First-principles data

- amorphous InGaZnO4 of low density (5.24 g/cm³), Zn atom (bonded to 4 O; 3.58 Å from the defect) at an O vacancy holding one H (charge +1; as H on metal; the missing O was bonded to 1 In, 1 Ga and 1 Zn; nearest metals Ga at 1.5 Å, Zn at 2.4 Å, In at 3.3 Å, Zn at 3.4 Å and Zn at 3.4 Å): LAK on r2SCAN geometries (remark: such values missed their lab check; a learned potential made the glass) ⁶⁷Zn NQCC (C_Q) -19.2 MHz
- vitreous TiSi₂O₆, one H2 molecule, lowest-energy site in one cell, centered 2.41 Å from the nearest atom of the pristine glass, shortest contact H–O 2.29 Å: r2SCAN on r2SCAN+rVV10 geometries (remark: not checked against measurements; a learned potential made the glass) energy of solution from the gas phase (negative if energetically favourable) -0.09 eV
- α-cristobalite SiO2(101) with 4.9 single silanols per nm², etch step (*O)3Ge(OH) + HCl(g) → (*O)3GeCl + H2O(g) (HCl replacing OH; Ge in place of the reacting Si atom), 1.63 nm² cell: transition-state theory on rev-vdW-DF2//r2SCAN+rVV10 (remark: r2SCAN+rVV10 missed its lab check on barriers) log10 of the reaction rate per free site in s⁻¹ from the gas phase at 1 Torr and 25 °C -1.5, log10 of the reaction rate per free site in s⁻¹ from the gas phase at 1 Torr and 250 °C 0.0, log10 of the reaction rate per free site in s⁻¹ from the gas phase at 1 Torr and 600 °C 0.9, log₁₀ of the surface reaction rate constant k (s⁻¹) from the adsorbed state at 25 °C 3.1, log₁₀ of the surface reaction rate constant k (s⁻¹) from the adsorbed state at 250 °C 6.9, log₁₀ of the surface reaction rate constant k (s⁻¹) from the adsorbed state at 600 °C 8.9
- SrCu2Sn2 in C2/m, r2SCAN structure, axes b < c < a: HSE06 + Boltzmann transport with a constant mean free path (remark: not checked against measurements) Δρ_⊥/ρ_0 (orbital, averaged over three axes, Bλ = 100 T·nm) 1.2 %, Δρ_⊥/ρ_0 (orbital, averaged over three axes, Bλ = 1000 T·nm) 35 %, longitudinal Lorentz-force magnetoresistance Δρ/ρ_0 (three-axis mean, B × mean free path = 100 T nm) 0.51 %, longitudinal Lorentz-force magnetoresistance Δρ/ρ_0 (three-axis mean, B × mean free path = 1000 T nm) 14 %
- ZnEt2 adsorbed on hydroxylated monoclinic HfO2(-111), with 2.3 terminal OH, 2.3 bridging OH and 2.3 H2O per nm², molecular adsorption, coverage 0.76 nm⁻²: ωB97M-V//r2SCAN+rVV10 (remark: not checked against measurements) adsorption energy, negative when adsorption is favourable -1.02 eV
- bare W(110), reaction [CH3S]* + HfCp(NMe2)3 → NMe2* + [CH3S]Hf(C5H5)(NMe2)2 (HfCp(NMe2)3 = (cyclopentadienyl)tris(dimethylamido)hafnium) at a full inhibitor layer of methanethiol (bound by MeSH → CH3S* + ½ H2; 8.1 per nm²), less one molecule per cell,, 1.48 nm² cell, gas at 10 Pa: transition-state theory on rev-vdW-DF2//r2SCAN+rVV10 (remark: not checked against measurements; from a constrained structure, not a true saddle; its electronic state is in doubt; the final products' energy is unknown; the reference layer relaxed to a lower form; with estimated vibrations) log10 of net reaction events per site per second at 150 °C, disregarding competing reactions -63.0, log10 of net reaction events per site per second at 250 °C, disregarding competing reactions -52.3, log10 of net reaction events per site per second at 350 °C, disregarding competing reactions -45.1
- IrO₂ (iridium oxide) in P4₂/mnm, No. 136, vacancy-mediated migration of W, Ir sublattice, paired with V_Ir, rich limits at the elemental references or the onset of spontaneous vacancy formation, other compounds not considered: r²SCAN (remark: this method missed its lab check; a lower path may be missing; diffusion in real samples may be far faster) diffusion activation energy at the equilibrium vacancy concentration under Ir-rich conditions 7.53 eV, diffusion activation energy at the equilibrium vacancy concentration under O-rich conditions 4.68 eV
- ZrO₂:Ge (Pca2₁, Ge on 9.38% of cation sites), fully relaxed, single Zr₂₉Ge₃O₆₄ SQS: r2SCAN+rVV10 (remark: the polar phase is strongly distorted) ρ 5.974 g/cm3, effective polar phonon wavenumber 262 cm^-1
- bare Si0.5Ge0.5(100), with buckled dimers (p(2×2)), O atom (bonded to H and C, and to Si of the surface) of intact adsorbed MeOH, coverage 0.82 per nm²: r2SCAN on r2SCAN+rVV10 geometries (remark: one random arrangement of the alloy) Q_Bader of O (ground state) -1.32 e
- SiO₂ on the (0001) and (000-1) surfaces of 4H-SiC, O atom (bonded to 1 C at 1.48 Å and 1 Si at 1.69 Å with an angle of 120°; 5.1 Å from the defect's centre; 0.6 Å into the amorphous SiO2 from the interface at the C face (000-1) of 4H-SiC) at an O vacancy (charge 0; 1.7 Å into the amorphous SiO2 from the interface at the C face (000-1) of 4H-SiC) in a stack: HSE06 (remark: one small model of the interface) IAO partial charge on O in the ground state -0.66 e
- interstitial O impurity at an asymmetric Σ27 grain boundary in fcc Cu, (1 4̄ 1)/(1̄1 4̄ 5), misorientation 35.4°, rank 12 among 91 sites, lowest MLIP energy first, solute density 1.23 nm⁻²: r2SCAN + Landauer transport (remark: this method missed its lab check on pure metals' clean boundaries; the solute changed the boundary's structure) added area-specific resistance vs. the undoped boundary 0.129 fΩ m², resistance–area product (RA) 0.296 fΩ m², electron reflection coefficient R (mean) 25.1 %, Landauer conductance per unit area 0.8469 ×10¹⁵ S/m²
- removal of one bromine atom from an isolated CBrI₃ molecule to leave CI₃: CCSD(T)//ωB97X-D3(BJ) (remark: not checked against measurements) BDE at 0 K 2.14 eV
- unsupported (101) nanosheet comprising 8 cationic layers of orthorhombic Pca21-ZrO₂, bulk P along [001], NH-substituted surfaces (1 O replaced per 37 Å² on each): PBEsol on r2SCAN+rVV10 geometries (remark: not checked against measurements; it may have no barrier to the lower form; sensitive to the arrangement of H; only metastable) vacuum-level shift on going from the negatively to the positively polarised face -2.09 eV
- α-AlF3(01-12) at its fivefold site, top Al atom (originally bonded to 5 F) carrying 1 C2H5 (the surface has 1 F fewer), 1.92 nm² cell: r2SCAN+rVV10 (remark: a state may be metastable) Bader charge q of the aluminum atom 2.60 e, summed ligand Bader charge -0.73 e, outward displacement of the Al atom 0.35 Å, length of the shortest bond between Al and a surface atom 1.82 Å, N_b(Al–surface), remaining 5
- AlCl₃ adsorbed on the Ir (111) facet: r2SCAN+rVV10//rev-vdW-DF2 (remark: the same calculation in rev-vdW-DF2 missed its lab check) surface binding energy of the adsorbate, E_b (negative if bound) -2.46 eV, formation energy with Al(s), HCl(g) and H₂(g) as reference states -5.59 eV
- H atom transfer from adsorbed Ta(C₂H₅)I₄ to the Al-terminated Al₃Ta(110) surface, leaving Ta(C₂H₄)I₄*: rev-vdW-DF2 (remark: this method missed its lab check) reaction barrier measured from the adsorbed reactant 1.37 eV